Computed values

- atomic H adlayer on the Si-terminated ZrSi2(021) surface (c < a < b), periodic surface cell of 0.92 square nanometres: harmonic free energies on rev-vdW-DF2 (remark: not checked against measurements; rough, and ignores reactions) equilibrium coverage (200 °C, under 10 Pa of H2) 1.1 per nm², equilibrium coverage (300 °C, under 10 Pa of H2) 0.0 per nm², equilibrium coverage (400 °C, under 10 Pa of H2) 0.0 per nm²
- Hf/N-terminated HfN(100) with an adlayer of I atoms, periodic surface cell of 1.03 square nanometres: harmonic free energies on rev-vdW-DF2 (remark: not checked against measurements; rough, and ignores reactions; a lower bound, as no denser layer was counted) equilibrium coverage (200 °C, under 10 Pa of I2) 7.8 per nm², equilibrium coverage (300 °C, under 10 Pa of I2) 7.8 per nm², equilibrium coverage (400 °C, under 10 Pa of I2) 7.8 per nm²
- atomic bromine adsorbate layer on the Sc/Si-terminated ScSi(010) slab (bulk cell with c < a < b), periodic surface cell of 1.16 square nanometres: harmonic free energies on optB88-vdW//rev-vdW-DF2 (remark: not checked against measurements; rough, and ignores reactions) equilibrium coverage (200 °C, under 10 Pa of Br2) 6.9 per nm², equilibrium coverage (300 °C, under 10 Pa of Br2) 6.9 per nm², equilibrium coverage (400 °C, under 10 Pa of Br2) 6.9 per nm²
- NH3 adlayer on Si-terminated CoSi2(111), periodic surface cell of 1.12 square nanometres: harmonic free energies on RPBE//rev-vdW-DF2 (remark: not checked against measurements; rough, and ignores reactions) equilibrium coverage (200 °C, under 10 Pa of NH3) 0.0 per nm², equilibrium coverage (300 °C, under 10 Pa of NH3) 0.0 per nm², equilibrium coverage (400 °C, under 10 Pa of NH3) 0.0 per nm²
- an adlayer of NO on Si-terminated Mo5Si3(110), 1.01 nm² cell: harmonic free energies on optB88-vdW//rev-vdW-DF2 (remark: not checked against measurements; rough, and ignores reactions; a lower bound, as no denser layer was counted) equilibrium coverage (200 °C, under 10 Pa of NO) 10.9 per nm², equilibrium coverage (300 °C, under 10 Pa of NO) 9.9 per nm²
- layer of adsorbed I atoms on Mo/Si-terminated tetragonal MoSi2(110), periodic surface cell of 1.25 square nanometres: harmonic free energies on rev-vdW-DF2 (remark: not checked against measurements; rough, and ignores reactions) equilibrium coverage (200 °C, under 10 Pa of I2) 5.6 per nm², equilibrium coverage (300 °C, under 10 Pa of I2) 5.6 per nm², equilibrium coverage (400 °C, under 10 Pa of I2) 5.6 per nm²
- adsorbed layer of O atoms on Ru(0001), periodic surface cell of 1.02 square nanometres: harmonic free energies on RPBE//rev-vdW-DF2 (remark: rough, and ignores reactions) equilibrium coverage (300 °C, under 10 Pa of O2) 13.8 per nm², equilibrium coverage (400 °C, under 10 Pa of O2) 13.8 per nm²
- overlayer of O atoms on HfSi(210) (Si termination, b < c < a), periodic surface cell of 1.07 square nanometres: harmonic free energies on optB88-vdW//rev-vdW-DF2 (remark: not checked against measurements; rough, and ignores reactions; a lower bound, as no denser layer was counted) equilibrium coverage (200 °C, under 10 Pa of O2) 15.0 per nm², equilibrium coverage (300 °C, under 10 Pa of O2) 15.0 per nm², equilibrium coverage (400 °C, under 10 Pa of O2) 15.0 per nm²